DFT results

GaAs [F-43m], La migration by the interstitial mechanism, zinc-blende, charge +3; DFT-r2SCAN; migration barrier (in all three dimensions): 1.29 eV
β-gallium oxide, Cl hopping between interstitial positions, charge state -1; RPA+ on HSE06's orbitals (remark: this method missed its lab check); migration barrier (along [0 1 0]): 0.24 eV